First-principles data

* Fe2 Sc1 V1 in P4/mmm, #123: HSE calculated bandgap 0.00 eV
* Al4 La1 Pd2 Ru1 in R-3m, #166, neutral aluminum antisite on the ruthenium site, 32-site supercell: r2SCAN+SOC DOS within ~0.4 eV of E_F 0.417 states/eV per atom